1. MgHg<sub>2</sub>Se<sub>2</sub>S (P1, triclinic): LDA volume per atom 26 Å³ per atom
2. Mg3S2Te (Cm): PBEsol volume per atom 26 Å³ per atom